{"compound": "rhombohedral ordered CdSe0.2S0.8", "space_group": "R3m", "method": "r²SCAN+rVV10 with HSE06 band edges", "Fermi-level limit for hole doping measured upward from the top of the valence band [eV]": -0.22, "n-type doping limit below the CBM [eV]": -0.74}
{"compound": "zircon-type calcium chromate", "system": "La at the Ca position (La(Ca))", "method": "r²SCAN with HSE06 band edges", "remark": "further charges may be stable; Its formation energy is below zero at every Fermi level, so either the crystal takes up this defect in bulk, or a competing phase that would limit it isn't listed", "donor level (1+/0) above Ev [eV]": 2.63, "donor ionization energy (1+/0) [eV]": 1.07}
{"compound": "monoclinic BaHf2O5", "space_group": "C2/m", "system": "excess electron self-trapped as a small polaron", "method": "DFT-r2SCAN", "polaron stabilization energy [eV]": 0.37, "trap level below the conduction band edge [eV]": 1.43, "distortion energy E_dist [eV]": 1.06}
{"compound": "monoclinic Cs2Ac2ZrSe6", "space_group": "C2/m", "system": "Ac-on-Zr antisite defect (Ac(Zr)), in the growth environment that most promotes this defect", "method": "r²SCAN+rVV10 with HSE06 band edges", "remark": "further charges may be stable", "formation energy with the Fermi level at midgap [eV]": 0.37}
{"compound": "hexagonal Ta3GaC2", "space_group": "P6_3/mmc", "system": "rhodium dissolved at low concentration", "method": "DFT-r2SCAN", "remark": "it replaces Ga; with a chemical potential of -0.29 eV for the replaced atom", "solution energy relative to the elemental solute [eV]": 0.65}
{"compound": "monoclinic CaP4O11", "space_group": "P2_1/c", "system": "(10-1) facet, terminated by half a plane of O, with half a plane of O and PO beneath", "method": "DFT-r2SCAN", "calculated E_gap at the surface [eV]": 3.22}
{"compound": "tetragonal BaAg2Sn2", "space_group": "I4/mmm", "system": "(103) facet, Ag-terminated, with Sn beneath", "method": "DFT-r2SCAN", "work function [eV]": 3.6}
{"compound": "tetragonal Ba2TeSe2", "space_group": "I4/mmm", "system": "Se vacancy defect (Vac(Se))", "method": "r²SCAN+rVV10 with HSE06 band edges", "remark": "further charges may be stable", "photoluminescence linewidth at 300 K for recombination of a conduction-band electron with the defect in charge state +2 [eV]": 0.54}
{"compound": "4H-silicon carbide", "system": "C–Cl defect pair (C(i)–Cl(C))", "method": "DFT-HSE06", "remark": "Cl_C–C_i(+1) has rearranged away from the named sites; Cl_C–C_i(0) has rearranged away from the named sites", "donor level (1+/0) above Ev [eV]": 2.79, "donor ionization energy (1+/0) [eV]": 0.35}
{"compound": "trigonal Co2Ga2Ge", "space_group": "P-3m1", "system": "(10-10) facet, terminated by half a plane of Ge, with CoGa beneath", "method": "DFT-r2SCAN", "work function [eV]": 4.7}
{"compound": "SrCuScSe3", "space_group": "P21/m", "system": "interstitial H, in the growth that favours it most", "method": "r²SCAN with HSE06 band edges", "formation energy at the VBM for charge state +1 [eV]": 1.28, "formation energy at the VBM for charge state 0 [eV]": 2.39, "formation energy at the VBM for charge state -1 [eV]": 3.15}
{"compound": "SrCu2GeSi", "space_group": "I4mm", "system": "(001) surface, ending in half a plane of Sr over Ge", "method": "DFT-r2SCAN", "work function [eV]": 2.3}
{"compound": "tetragonal Ga2GeTe", "space_group": "I-42d", "system": "Ga vacancy defect (Vac(Ga))", "method": "r²SCAN+rVV10 with HSE06 band edges", "remark": "further charges may be stable", "number of unpaired spins in charge state +1": 0.00, "number of unpaired spins in charge state -1": 0.00, "number of unpaired spins in charge state -2": 1, "number of unpaired spins in charge state -3": 0.00}
{"compound": "monoclinic As2SeS2", "space_group": "P2_1/c", "system": "(100) facet, S-terminated, with As beneath", "method": "r²SCAN+rVV10", "cleavage energy Ecl [meV Å⁻²]": 21.9, "directionally averaged tensile surface stress [N/m]": 0.2}
{"compound": "Ga2AlN3", "space_group": "Imm2", "method": "DFT-r2SCAN", "energy above the convex hull [meV/atom]": 13, "crystal binding energy relative to isolated atoms [eV atom⁻¹]": 4.91, "ρ_calc [g/cm3]": 5.22}
{"compound": "VO(PO4)", "space_group": "P4/n", "system": "interstitial O", "method": "DFT-HSE06", "transition level (2+/0) above Ev [eV]": 1.23, "transition level (2+/0) below Ec [eV]": 1.87}
{"compound": "LiSrSb", "space_group": "Pnma", "system": "(001) surface, ending in Sr over Sb, from the bulk band edges", "method": "DFT-HSE06", "VBM depth below vacuum [eV]": 2.3}
{"compound": "monoclinic Cu2Ga2Te3S", "space_group": "C2", "system": "F at the S position (F(S))", "method": "r²SCAN+rVV10 with HSE06 band edges", "transition level (1+/1−) above Ev [eV]": 0.66, "transition level (1+/1−) below Ec [eV]": 0.81}
{"compound": "trigonal BiCoSeO6", "space_group": "P-31c", "system": "(10-12) facet, terminated by 3 O, with O beneath, from the bulk band edges", "method": "DFT-HSE06", "VBM depth below vacuum [eV]": 7.7}
{"compound": "Cu2CdSnTe2S2", "space_group": "I-42m", "system": "random-alloy phase", "method": "DFT-HSE06", "calculated bandgap energy [eV]": 0.8}
{"compound": "rock-salt CsF", "space_group": "Fm-3m", "system": "(110) surface, ending in CsF over CsF, from the bulk band edges", "method": "DFT-r2SCAN", "CBM depth below vacuum [eV]": -0.3}
{"compound": "orthorhombic Ba2SrAs4", "space_group": "Fdd2", "system": "(100) facet, As-terminated, with As and Ba2Sr beneath", "method": "r²SCAN+rVV10", "out-of-plane displacement of outer arsenic atoms (positive away from the slab centre) [Å]": -2.19}
{"compound": "monoclinic BiMgVO5", "space_group": "P2_1/c", "system": "Sn at the Bi position (Sn(Bi))", "method": "r²SCAN with HSE06 band edges", "remark": "further charges may be stable", "ZPL (h⁺ capture at q = -1) [eV]": 2.40, "Franck-Condon shift dFC for capture of a hole by a center of charge -1 [eV]": 1.04, "average phonon energy for hole capture in charge state -1 [meV]": 49, "lower limit of the Huang-Rhys parameter for hole capture at q = -1": 21.2, "classical nonradiative hole-trapping barrier (defect charge -1 before capture) [eV]": 0.45, "luminescence peak if a centre of charge -1 captures a hole radiatively [eV]": 1.36}
{"compound": "K2NiF4-type rubidium tetrachlorocadmate", "system": "(110) facet, terminated by half a plane of Cl, with Rb2CdCl2 beneath", "method": "r²SCAN+rVV10", "out-of-plane displacement of outer chlorine atoms (positive away from the slab centre) [Å]": -0.20}